Computed values

r2SCAN+rVV10 gives RhBiPo [P2_13, cubic] a formation energy from the elements of -0.3 eV atom⁻¹. DFT (r2SCAN) gives B8 AlAs a magnetic moment of 0.0 μB/atom. r2SCAN+U gives CaNiPt3O8 [R-3m, rhombohedral] a largest atom-resolved magnetic moment of 1.72 Bohr magnetons, a saturation magnetisation μ_0M_s of 0.00 T and an energy advantage of parallel spin alignment over the best alternative arrangement of -1 meV per magnetic atom. r2SCANh gives CuSO4 [C2/c, monoclinic] a magnetic moment of 0.0 μB/atom.